{"formula": "LiNbO3-type ZnTiO3", "sg": "R3c", "case": "interstitial Zn", "xc": "r2SCAN with HSE06 band edges", "remark": "further charges may be stable", "transition level above valence band (+2/+1) [eV]": 3.76, "transition level below conduction band (+2/+1) [eV]": 0.81}
{"formula": "pyrochlore Sc2Si2O7", "case": "Al incorporated on the Si sublattice", "xc": "r2SCAN with HSE06 band edges", "remark": "further charges may be stable", "transition level above valence band (0/-1) [eV]": 0.81, "transition level below conduction band (0/-1) [eV]": 4.87}
{"formula": "Zn3InGaO6", "sg": "R3m", "case": "Ga vacancy", "xc": "r2SCAN with HSE06 band edges", "unpaired electrons (charge -2)": 1, "unpaired electrons (charge -3)": 0.00}
{"formula": "CsLiHgTe2", "sg": "I-4m2", "case": "Ba on Cs's site", "xc": "HSE", "transition level above valence band (+1/0) [eV]": 1.49, "transition level below conduction band (+1/0) [eV]": 0.01}
{"formula": "CaCuN", "sg": "P42/mmc", "case": "interstitial Ca, under the most favorable growth conditions for the defect", "xc": "r2SCAN with HSE06 band edges", "remark": "further charges may be stable", "formation energy with Fermi level in mid gap [eV]": 3.14}
{"formula": "c-In2O3", "case": "Ga–O complex (Ga_In–O_i)", "xc": "HSE", "remark": "Ga_In–O_i(-2) is lower with its parts further apart; at or just beyond a band edge in HSE06", "transition level above valence band (0/-2) [eV]": 2.79, "transition level below conduction band (0/-2) [eV]": -0.19}
{"formula": "BeSeO3·H2O", "sg": "P212121", "case": "O vacancy, on the 4a site, fractional coordinates 0.23, 0.42, 0.14", "xc": "r2SCAN with HSE06 band edges", "remark": "further charges may be stable", "emission width at 300 K (electron capture at charge +2) [eV]": 0.83}
{"formula": "Y4Si2O7S3", "sg": "I41/amd", "case": "N incorporated on the O sublattice, 8e site (0, 0.25, 0.15)", "xc": "DD-RSH-CAM", "transition level above valence band (+1/-1) [eV]": 1.42, "transition level below conduction band (+1/-1) [eV]": 2.77}
{"formula": "InAlTe3", "sg": "Cc", "case": "Te vacancy, on the 4a site, fractional coordinates 0.39, 0.43, 0.65", "xc": "r2SCAN+rVV10 with HSE06 band edges", "remark": "further charges may be stable", "transition level above valence band (0/-1) [eV]": 1.39, "transition level below conduction band (0/-1) [eV]": 0.22}
{"formula": "moganite (SiO2)", "case": "interstitial Cu, under the most favorable growth conditions for the defect", "xc": "r2SCAN with HSE06 band edges", "remark": "further charges may be stable", "formation energy with Fermi level in mid gap [eV]": 2.32}
{"formula": "Ba3Zr2Se7", "sg": "I4/mmm", "case": "(101) surface, ending in half a plane of Ba over Se, from the bulk band edges", "xc": "HSE", "ionization energy [eV]": 4.6}
{"formula": "MgNiO2(101) surface", "sg": "I41/amd", "case": "MgO-terminated, with NiO beneath", "xc": "r2SCAN+U", "surface energy [J/m2]": 1.8}
{"formula": "Sn4SbSe7", "sg": "Cm", "xc": "r2SCAN+rVV10", "volume [Å³/atom]": 27}
{"formula": "RbPt2S3", "sg": "R-3m", "case": "Cl incorporated on the S sublattice", "xc": "r2SCAN with HSE06 band edges", "zero phonon line (hole capture at charge 0) [eV]": 1.19, "relaxation energy (hole capture at charge 0) [eV]": 0.49, "mean phonon energy (hole capture at charge 0) [meV]": 24, "lower bound on the Huang Rhys factor (hole capture at charge 0)": 20.6, "classical barrier to nonradiative capture (hole capture at charge 0) [eV]": 0.25, "emission peak if radiative (hole capture at charge 0) [eV]": 0.70}
{"formula": "Ag2CdSnTe3S", "sg": "Cm", "case": "(010) surface, ending in CdSnTeS over Ag", "xc": "r2SCAN+rVV10", "work function [eV]": 5.3}
{"formula": "InAsSe3", "sg": "Cmc21", "case": "Se-on-As antisite", "xc": "r2SCAN+rVV10 with HSE06 band edges", "remark": "further charges may be stable", "zero phonon line (hole capture at charge -1) [eV]": 0.62, "relaxation energy (hole capture at charge -1) [eV]": 0.26, "mean phonon energy (hole capture at charge -1) [meV]": 15, "lower bound on the Huang Rhys factor (hole capture at charge -1)": 17.3, "classical barrier to nonradiative capture (hole capture at charge -1) [eV]": 0.12, "emission peak if radiative (hole capture at charge -1) [eV]": 0.36}